1. WS₃ (space group No. 113): LDA average electron effective mass 1.75 m₀
2. Nb₃TaSi₂C₆ (space group No. 156): PBEsol density of states within about 0.4 eV of the Fermi energy 0.382 states/eV per atom
3. TaHfC₂ (space group No. 8): PBE ΔE_f -0.85 eV per atom
4. Ti (space group Im-3m), at 10 GPa: PBE density of states within about 0.2 eV of the Fermi energy 2.042 states/eV per atom, mean Fermi speed 3.234 10⁵ m/s